{"formula": "TiTa₆Nb₂", "sg": "P-3m1", "xc": "DFT-PBEsol", "calculated VBM–CBM gap [eV]": 0.00}
{"formula": "PtIr3Ge2", "sg": "P-6m2", "xc": "BEEF-vdW", "calculated VBM–CBM gap [eV]": 0.00}
{"formula": "Ti6NbAl5", "sg": "P2/m", "xc": "MACE-MPA-0 (machine-learned potential)", "bulk elastic modulus [GPa]": 127}
{"formula": "Y2C3N6", "sg": "R-3c", "case": "+1.2% biaxial strain in the (0001) plane", "xc": "DFT-r2SCAN", "V/N [Å^3/atom]": 16.5}
{"formula": "Sr₂Zr₃O₈", "sg": "C2/m", "case": "at 12 GPa", "xc": "DFT-r2SCAN", "electron band mass [m0]": 1.21}
{"formula": "SrHfP₂O₈", "sg": "P-3", "xc": "AM05", "electron band mass [m0]": 0.65}
{"formula": "PdAuAgSn₂", "sg": "P3m1", "xc": "PET-OMat-S (machine-learned potential)", "frequency of the lowest Γ-point optical mode (negative values denote imaginary frequencies) [cm-1]": 42.75}
{"formula": "Cs2Na2Mg4Sb3As", "sg": "I4mm", "xc": "SCAN", "E_form [eV/atom]": -0.62}